Simulation summary

| Crystal | Symmetry | Functional | E_f [eV per atom] |
|---|---|---|---|
| Ti3V2C3N2 | I4/mmm, no. 139 | GGA-PBEsol | -1.16 |